1. Mo₂Cu₃Ni [P6̄m2], lattice fixed to that of Mo₂Ru₃Ni: r²SCAN (remark: without LO-TO splitting) ω_max(Γ) 254 cm^-1
2. Cu₂ZnSiO₄ [C2/m]: GGA-PBEsol (remark: without LO-TO splitting) ω_max(Γ) 763 cm^-1
3. CsRbZnSe [F-43m], on the lattice of CsRbZnTe: GGA-PBEsol (remark: without LO-TO splitting) ω_max(Γ) 69 cm^-1
4. B₂AsN [P4̄m2]: HSE06 (remark: without LO-TO splitting) ω_max(Γ) 889 cm^-1